First-principles data

compound & space group & case & method & isotropic ¹³C hyperfine coupling constant [MHz] & dipolar ¹³C hyperfine coupling constant T (A∥ = a$_{iso}$ + 2T) [MHz] & ∫(ρ↑ − ρ↓) dV over the atom's Voronoi cell [electrons] \\
\hline
3C-SiC & F-43m & Mn on Si's site, 3C polytype, charge -1, spin 2, about Cs symmetry, nucleus: C with 3 Si at 1.83 to 1.86 Å and 1 Mn at 2.01 Å, 2.01 Å from the atom with the most spin & PBEsol on HSE06 geometries & -7.65 & -0.91 & 0.016 \\